compound	symmetry	system	functional	result
monoclinic Y₄SnAsS₂	#10	-	PET-OMAD-S (machine-learned potential)	Voigt–Reuss–Hill shear modulus 39.82 GPa; E_Hill 101.8 GPa; Poisson's ratio (Voigt–Reuss–Hill average) 0.278; aggregate compressional wave velocity VP 4.867 km/s; transverse elastic wave velocity in the polycrystal 2.699 km/s; elastic-constant Debye temperature TD 313.4 K
cubic BaBiO₃	#221	at 2 GPa	PET-OMAD-S (machine-learned potential)	Voigt–Reuss–Hill shear modulus 60.81 GPa; E_Hill 156.5 GPa; elastic constant C11 247.3 GPa; elastic constant C12 59.61 GPa; elastic constant C44 45.16 GPa; Poisson's ratio (Voigt–Reuss–Hill average) 0.287
Sr2CaI6	C2/m	-	PET-OMat-S+D3(BJ) (machine-learned potential)	Voigt–Reuss–Hill shear modulus 6.35 GPa; E_Hill 16.33 GPa; Poisson's ratio (Voigt–Reuss–Hill average) 0.286
tetragonal MgGeS₂	#123	-	PET-OMat-S (machine-learned potential)	Voigt–Reuss–Hill shear modulus 44.52 GPa; E_Hill 109.7 GPa; elastic constant C11 127.2 GPa; elastic constant C12 55.78 GPa; elastic constant C13 25.03 GPa; elastic constant C33 148.9 GPa
KIrSe2	P-3m1	on the lattice of KIrS2	DFT (r2SCAN)	Voigt–Reuss–Hill shear modulus 45.32 GPa; E_Hill 120.1 GPa; elastic constant C11 182.6 GPa; elastic constant C12 101.8 GPa; elastic constant C13 80.90 GPa
Ba2NiAl	R3m	-	MACE-MPA-0 (machine-learned potential)	Voigt–Reuss–Hill shear modulus 4.67 GPa; E_Hill 12.56 GPa; elastic constant C11 24.33 GPa; elastic constant C12 16.01 GPa; elastic constant C13 5.63 GPa; elastic constant C33 21.23 GPa
rhombohedral Ti₃Te₄	#148	-	DFT-PBEsol	Voigt–Reuss–Hill shear modulus 9.66 GPa; E_Hill 26.37 GPa; elastic constant C11 47.95 GPa; elastic constant C12 18.54 GPa; elastic constant C13 29.14 GPa; elastic constant C33 45.61 GPa
tetragonal K₂HgGeSe₄	#121	-	MACE-MPA-0+D3(BJ) (machine-learned potential)	Voigt–Reuss–Hill shear modulus 10.18 GPa; E_Hill 26.99 GPa; elastic constant C11 39.46 GPa; elastic constant C12 18.33 GPa; elastic constant C13 11.39 GPa; elastic constant C33 75.05 GPa
cubic MnAu₂Ga	#225	-	MACE-MPA-0 (machine-learned potential)	Voigt–Reuss–Hill shear modulus 15.88 GPa; E_Hill 45.59 GPa; elastic constant C11 122.0 GPa; elastic constant C12 115.6 GPa; elastic constant C44 38.99 GPa; Poisson's ratio (Voigt–Reuss–Hill average) 0.435
PdAgSn6	R-3	-	MACE-MPA-0 (machine-learned potential)	Voigt–Reuss–Hill shear modulus 5.68 GPa; E_Hill 16.37 GPa; elastic constant C11 66.55 GPa; elastic constant C12 47.22 GPa; elastic constant C13 40.19 GPa; elastic constant C33 47.76 GPa
NaCl-type YAs	-	-	PET-MAD-S 1.6 (machine-learned potential)	Voigt–Reuss–Hill shear modulus 52.70 GPa; E_Hill 128.2 GPa; elastic constant C11 180.3 GPa; elastic constant C12 23.00 GPa; elastic constant C44 40.09 GPa; Poisson's ratio (Voigt–Reuss–Hill average) 0.217
cubic Co₃AgAl₄	#229	-	MACE-MPA-0 (machine-learned potential)	Voigt–Reuss–Hill shear modulus 81.67 GPa; E_Hill 209.9 GPa; elastic constant C11 229.7 GPa; elastic constant C12 129.1 GPa; elastic constant C44 113.0 GPa; Poisson's ratio (Voigt–Reuss–Hill average) 0.285
monoclinic Ti₂Rh₂ZnGa	#12	-	MACE-MPA-0 (machine-learned potential)	Voigt–Reuss–Hill shear modulus 57.89 GPa; E_Hill 155.0 GPa; Poisson's ratio (Voigt–Reuss–Hill average) 0.339; aggregate compressional wave velocity VP 5.457 km/s; transverse elastic wave velocity in the polycrystal 2.696 km/s; elastic-constant Debye temperature TD 364.0 K
triclinic Cd₃HgSeS₃	#1	-	Stillinger-Weber (force field)	Voigt–Reuss–Hill shear modulus 34.32 GPa; E_Hill 86.48 GPa; maximum phonon frequency at Γ (simulation cell) 368.4 cm-1; energy difference ΔE with respect to the Amm2 ordered configuration -1.148 meV atom⁻¹; Poisson's ratio (Voigt–Reuss–Hill average) 0.260; aggregate compressional wave velocity VP 4.278 km/s
CaAt2	P-3m1	-	r2SCAN+D3(BJ)	Voigt–Reuss–Hill shear modulus 7.36 GPa; E_Hill 18.64 GPa; elastic constant C11 29.91 GPa; elastic constant C12 8.28 GPa; elastic constant C13 6.91 GPa
orthorhombic Li₂GeO₃	#44	-	MACE-MPA-0 (machine-learned potential)	Voigt–Reuss–Hill shear modulus 39.12 GPa; E_Hill 99.77 GPa; Poisson's ratio (Voigt–Reuss–Hill average) 0.275; aggregate compressional wave velocity VP 6.141 km/s; transverse elastic wave velocity in the polycrystal 3.420 km/s; elastic-constant Debye temperature TD 507.8 K
orthorhombic GaAlPSb	#26	cell parameters taken from GaAlAsSb	DFT (r2SCAN)	Voigt–Reuss–Hill shear modulus 39.02 GPa; E_Hill 93.62 GPa; Poisson's ratio (Voigt–Reuss–Hill average) 0.200; aggregate compressional wave velocity VP 5.101 km/s; transverse elastic wave velocity in the polycrystal 3.126 km/s
tetragonal V₂Ni₃Zn	#123	-	PET-OMat-S (machine-learned potential)	Voigt–Reuss–Hill shear modulus 77.76 GPa; E_Hill 202.9 GPa; elastic constant C11 304.6 GPa; elastic constant C12 84.73 GPa; elastic constant C13 127.6 GPa; elastic constant C33 266.4 GPa
Lu3O4At	P4/mmm	-	PET-MAD-S 1.6 (machine-learned potential)	Voigt–Reuss–Hill shear modulus 41.94 GPa; E_Hill 104.4 GPa; elastic constant C11 200.2 GPa; elastic constant C12 67.54 GPa; elastic constant C13 11.92 GPa; elastic constant C33 93.96 GPa
orthorhombic NbRuIrCu	#47	-	PET-OMAD-S (machine-learned potential)	Voigt–Reuss–Hill shear modulus 111.2 GPa; E_Hill 289.7 GPa; Poisson's ratio (Voigt–Reuss–Hill average) 0.303; aggregate compressional wave velocity VP 5.417 km/s; transverse elastic wave velocity in the polycrystal 2.881 km/s; elastic-constant Debye temperature TD 398.2 K
monoclinic Lu₂Re₂C₃	#12	-	SevenNet-l3i5 (machine-learned potential)	Voigt–Reuss–Hill shear modulus 70.22 GPa; E_Hill 184.2 GPa; Poisson's ratio (Voigt–Reuss–Hill average) 0.311; aggregate compressional wave velocity VP 4.392 km/s; transverse elastic wave velocity in the polycrystal 2.300 km/s; elastic-constant Debye temperature TD 321.2 K
trigonal AuNiAl₂	#156	-	PET-OMat-S (machine-learned potential)	Voigt–Reuss–Hill shear modulus 32.52 GPa; E_Hill 89.46 GPa; elastic constant C11 148.3 GPa; elastic constant C12 101.3 GPa; elastic constant C13 92.08 GPa; elastic constant C33 221.6 GPa
tetragonal Cs₂N₃I	#127	-	DFT (r2SCAN)	Voigt–Reuss–Hill shear modulus 8.28 GPa; E_Hill 20.98 GPa; elastic constant C11 26.55 GPa; elastic constant C12 10.84 GPa; elastic constant C13 9.20 GPa
rhombohedral RbAuF₆	#166	-	PET-MAD-S 1.6 (machine-learned potential)	Voigt–Reuss–Hill shear modulus 9.68 GPa; E_Hill 24.68 GPa; elastic constant C11 34.71 GPa; elastic constant C12 13.47 GPa; elastic constant C13 6.53 GPa; elastic constant C33 41.97 GPa
tetragonal V₇Mo	#123	-	PET-OMAD-S (machine-learned potential)	Voigt–Reuss–Hill shear modulus 12.55 GPa; E_Hill 36.77 GPa; elastic constant C11 192.4 GPa; elastic constant C12 185.3 GPa; elastic constant C13 141.1 GPa; elastic constant C33 239.1 GPa
Fe2Co5Ni	I4/mmm	-	DFT-PBEsol	Voigt–Reuss–Hill shear modulus 104.6 GPa; E_Hill 272.6 GPa; elastic constant C11 397.9 GPa; elastic constant C12 104.7 GPa; elastic constant C13 192.4 GPa; elastic constant C33 299.4 GPa
tetragonal MgCo₂Pd₉	#139	-	PET-OMat-S (machine-learned potential)	Voigt–Reuss–Hill shear modulus 55.01 GPa; E_Hill 146.5 GPa; elastic constant C11 238.3 GPa; elastic constant C12 69.98 GPa; elastic constant C13 124.8 GPa; elastic constant C33 186.7 GPa
Ni3Ir2Co5	P3m1	-	PET-OMat-S (machine-learned potential)	Voigt–Reuss–Hill shear modulus 99.72 GPa; E_Hill 258.2 GPa; elastic constant C11 372.8 GPa; elastic constant C12 152.6 GPa; elastic constant C13 119.4 GPa; elastic constant C33 360.6 GPa
B1 NpTe	-	-	PET-OMat-S (machine-learned potential)	Voigt–Reuss–Hill shear modulus 15.65 GPa; E_Hill 43.14 GPa; elastic constant C11 151.8 GPa; elastic constant C12 12.86 GPa; elastic constant C44 1.56 GPa; Poisson's ratio (Voigt–Reuss–Hill average) 0.379
monoclinic La₂AgP₂O	#12	-	SevenNet-0 (machine-learned potential)	Voigt–Reuss–Hill shear modulus 27.67 GPa; E_Hill 74.34 GPa; Poisson's ratio (Voigt–Reuss–Hill average) 0.344; aggregate compressional wave velocity VP 4.401 km/s; transverse elastic wave velocity in the polycrystal 2.149 km/s; elastic-constant Debye temperature TD 258.8 K
orthorhombic Ba₂Lu₂Se₅	#46	-	SevenNet-0 (machine-learned potential)	Voigt–Reuss–Hill shear modulus 14.20 GPa; E_Hill 37.93 GPa; Poisson's ratio (Voigt–Reuss–Hill average) 0.336; aggregate compressional wave velocity VP 3.208 km/s; transverse elastic wave velocity in the polycrystal 1.596 km/s; elastic-constant Debye temperature TD 165.0 K
tetragonal Ba₂VO₄	#139	-	PET-OMat-S (machine-learned potential)	Voigt–Reuss–Hill shear modulus 45.88 GPa; E_Hill 117.5 GPa; elastic constant C11 159.9 GPa; elastic constant C12 57.50 GPa; elastic constant C13 55.26 GPa; elastic constant C33 147.4 GPa